DFT results

Within r2SCAN, cubic BaZrO3 (Pm-3m) (cubic perovskite, ideal tensile test along [100], cell free to relax under zero stress in the other components) is found to have an interatomic distance of the most elongated Zr-O neighbor pair at 0% strain in tension of 2.103 Å, an interatomic distance of the most elongated Zr-O neighbor pair at 1% strain in tension of 2.124 Å and an interatomic distance of the most elongated Zr-O neighbor pair at 2.5% strain in tension of 2.155 Å.